Simulation summary

| crystal | system | theory | remark | result |
|---|---|---|---|---|
| (Mg, Hf)-codoped w-AlN with Mg on 8.33% and Hf on 8.33% of cation sites | film orientation (0001), 0% biaxial strain, Al$_{40}$Mg$_{4}$Hf$_{4}$N$_{48}$ simulation cell, one quasi-random structure | r²SCAN+rVV10 | - | mean Born effective charge of N (perpendicular to c) -2.58 e; mean Born effective charge of N (along c) -2.78 e |
| amorphous InGaO_x (In/Ga = 2/1) | In atom (bonded to 5 O at 2.06 to 2.26 Å), quenched, defect-free, sample ID 2 | LAK on r²SCAN geometries | such values missed their lab check, which had only other elements; a learned potential made the glass; the sign means little, as η is near 1 | quadrupole coupling C_Q of ¹¹⁵In 286 MHz |
| dissociation of adsorbed CH$_{3}$C(CH$_{3}$)N into CH$_{3}$C(CH$_{2}$)N* and H* on Al-terminated Al$_{3}$Ta(110) | - | harmonic transition-state theory on optB88-vdW//rev-vdW-DF2 | the same calculation in rev-vdW-DF2 missed its lab check on barriers | log10 of the forward rate constant in s⁻¹ (200 °C) 2.3; log10 of the forward rate constant in s⁻¹ (300 °C) 3.9; log10 of the forward rate constant in s⁻¹ (400 °C) 5.1; log10 of the backward rate constant in s⁻¹ (300 °C, per site at unit coverages) 9.2 |
| gas-phase O-loss channel [WOCl$_{4}$]⁺ → [WCl$_{4}$]⁺ + O | - | ωB97M-V//ωB97X-D3(BJ) | not checked against measurements | dissociation energy at 0 K 3.68 eV |
| single Mo adatom on a 1-ML pseudomorphic Co overlayer on Cu(100) | - | PBEsol | not checked against measurements; the adatom is metastable, as it's lower once it enters or rearranges the surface; the added element's arrangement is assumed | hopping diffusion barrier in the easiest direction 0.893 eV; barrier for exchange with a surface atom 0.495 eV |
| amorphous phase of InGaZnO$_{4}$ (3 K/ps quench) | Zn atom (bonded to 3 O and 1 H; to 4 O without the defect; 1.71 Å from the defect) at an O vacancy holding one H (charge +1; as H on metal; the missing O was bonded to 1 In, 1 Ga and 2 Zn; nearest metals Ga at 1.9 Å, Zn at 2.1 Å, Zn at 2.5 Å, In at 2.6 Å and Ga at 3.5 Å) | LAK on r²SCAN geometries | such values missed their lab check; a learned potential made the glass | quadrupole coupling C_Q of ⁶⁷Zn 13.3 MHz |
| amorphous GaZnO_x (Ga/Zn = 1/2) | O atom (neighbours Ga at 1.86 Å (which has 4 O), Zn at 2.01 Å (3 O), Zn at 2.05 Å (4 O), Zn at 2.15 Å (4 O); 2.57 Å from the defect) at an O vacancy holding one H (charge -1; as H on metal; the missing O was bonded to 1 Ga and 3 Zn; nearest metals Zn at 1.5 Å, Zn at 1.6 Å, Zn at 1.8 Å, Zn at 2.0 Å and Zn at 3.3 Å) | r²SCAN ΔSCF | not checked against measurements; a learned potential made the glass; metals trap two of the electrons, and in HSE06 such forms are almost never as stable as charge +1; without the cell's charged background, about 0.2 eV higher per unit of positive charge | core-level O 1s binding-energy shift (relative to its element's mean in the defect-free film) 0.15 eV |
| CsCl-type YCd | r2SCAN-optimized geometry | PBEsol + Boltzmann transport with a constant mean free path | not checked against measurements | transverse orbital magnetoresistance Δρ/ρ (averaged over three axes, with field times mean free path at 100 T nm) 1.6 %; transverse orbital magnetoresistance Δρ/ρ (averaged over three axes, with field times mean free path at 1000 T nm) 26 %; longitudinal orbital magnetoresistance Δρ/ρ (averaged over three axes, with field times mean free path at 100 T nm) 0.58 %; longitudinal orbital magnetoresistance Δρ/ρ (averaged over three axes, with field times mean free path at 1000 T nm) 9.6 % |
| amorphous In-Ga-Zn-O (In:Ga:Zn = 1:4:1) | O atom (bonded to 1 In and 2 Ga at 1.82 to 2.11 Å), quenched, defect-free, sample ID 2 | HSE06 on r²SCAN geometries | such values missed their lab check; a learned potential made the glass | quadrupole coupling C_Q of ¹⁷O 3.64 MHz |
| Ir(111) + 3.9 I/nm² (adsorbed on the bare surface) | removal of one surface atom as IrI3(g), A = 0.76 nm² per surface cell | RPBE//r²SCAN+rVV10 | not checked against measurements; an upper bound | removal energy (at the easiest site found, with any ligands taken from the surface) 6.55 eV |
| gas-phase dissociative ionization e⁻ + nPrCHO → CH3CH2CHCHO⁺ (rearranged) + H + 2 e⁻ | parent molecule: butanal | PBE0-D3(BJ)//ωB97X-D3(BJ) | - | thermochemical threshold energy at 0 K 10.47 eV |
| In-N bond breaking by F⁻(aq) in InN modeled as an In(OH)$_{2}$(H$_{2}$O)-NHIn(OH)$_{2}$(H$_{2}$O) cluster | pathway with the entering group first bound to the metal, at 1 M etchant with 3 more explicit waters | ωB97M-V/C-PCM//B3LYP-D4 | this method missed its lab check; the change with temperature is unreliable; the metal has fewer neighbors than in many solids, so may react far more easily than its film; the metal may hold too few waters; ωB97M-V's barriers on metals are below measured ones; forms with a further bridge, which can be much lower, were left out | log10 of the Eyring rate per bond in s⁻¹ (80 °C, 1 mol/L of etchant) 2.9 |